Computed values

TaBe2Si2 (I4/mmm) by r²SCAN → density 6.65 g/cm³, energy above competing phases 522 meV/atom, cohesive energy 4.75 eV/atom, states at Fermi level 0.45 per eV per atom
KMnI₃ (Pnma) by r2SCAN+U+rVV10 → density 4.44 g/cm³, energy above competing phases 31 meV/atom
MgZn₃Se₄ (I4̄2m) by r²SCAN → density 4.72 g/cm³, energy above competing phases 11 meV/atom, cohesive energy 3.02 eV/atom
CsReBr₄ (P4/mmm) by r²SCAN → largest atomic moment 0.69 μB, magnetisation 0.00 T, lead of parallel spins over the best other order -134 meV per magnetic atom
Ti2NiAl5Si2 (I4/mmm), no spin by r²SCAN → shear modulus 99 GPa, Young's modulus 236 GPa
Mn2Fe6O11 (C2/m) by r2SCAN+rVV10 → density 5.10 g/cm³, energy above competing phases 66 meV/atom, cohesive energy 5.31 eV/atom
SF2 (C2) by r2SCAN+D4 → net magnetic moment 0.00 μB per atom
Hg3AsS4Br (P63mc) by r2SCAN+D4 → net magnetic moment 0.00 μB per atom
rock-salt SnS (Fm3̄m) by HSEsol → formation energy -0.38 eV per atom [experimental value: SnS (Pnma): formation enthalpy = -100 kJ/mol (298 K)]
orthorhombic LiGaSe₂ by PBE → density 4.04 g/cm³, energy above competing phases -72 meV/atom, cohesive energy 3.28 eV/atom [experimental value: density = 4.24 g/cm³ (single crystal, calculated from X-ray cell)]
Rb₂CoMnO₄ (I4̄) by r²SCAN → volume 16.0 Å³ per atom
U2TcN2 (I4/mmm) by r²SCAN → formation energy -1.17 eV per atom
Pt₂Al (Pnma) by r²SCAN → density 15.82 g/cm³, energy above competing phases -11 meV/atom, cohesive energy 5.89 eV/atom, states at Fermi level 0.36 per eV per atom
Tl₂AgGaF₆ (Fm3̄m) by HSE06 → net magnetic moment 0.00 μB per atom
Ac₃SiBi₂ (C2/m) by r²SCAN → theoretical band gap 0.00 eV
Ba2VO4 (I4/mmm) by r²SCAN → density 6.09 g/cm³, energy above competing phases 29 meV/atom, cohesive energy 5.83 eV/atom